Pd₂RbCs₃H₈ [P-4] by DFT (r2SCAN) (remark: doubtful) → hole mass (harmonic mean over directions) 8.317 m_e
Pb8S4TeSe3, sheet by DFT (r2SCAN) → hole mass (harmonic mean over directions) 0.311 m_e, energy of mixing from Pb2SSe and Pb2STe as such sheets 1.041 meV/atom
ThNa₂P₂ [P-3m1] by DFT (r2SCAN) (remark: doubtful) → hole mass (harmonic mean over directions) 1.165 m_e
HfCu₂Se₃ [P2₁/m] by DFT (r2SCAN) → hole mass (harmonic mean over directions) 0.420 m_e, median energy of the optical transitions 3.695 eV
InGa3AlP5 [Cm] by DFT (r2SCAN) → hole mass (harmonic mean over directions) 0.397 m_e
PbMgTeSe [P-1] by hybrid DFT (HSE06) → hole mass (harmonic mean over directions) 0.573 m_e
Cu₂TeBr₆ [R-3] by DFT (LDA) (remark: doubtful) → hole mass (harmonic mean over directions) 2.018 m_e
LiAuAgPO₄ [I-4] by DFT (r2SCAN) → hole mass (harmonic mean over directions) 3.273 m_e
Ta₂ZnN₄ [Fd-3m] by DFT (r2SCAN) → hole mass (harmonic mean over directions) 0.328 m_e
TcSrO₃ [C2/m] by DFT (r2SCAN) (remark: doubtful) → hole mass (harmonic mean over directions) 2.312 m_e
CdHgV2O6 [P1] by TASK (remark: doubtful) → hole mass (harmonic mean over directions) 0.739 m_e
Li4ZrTiO6 [C2] by mBJ (remark: doubtful) → hole mass (harmonic mean over directions) 1.633 m_e